First-principles data

Ti4Ni7Ge6 (space group Im-3m) by GGA-PBE => magnetic moment per atom 0.12 μ_B/atom
InGaSeTe (space group C2) by AM05 (remark: doubtful: it includes the strain energy of another functional's geometry) => formation energy from the elements -0.34 eV per atom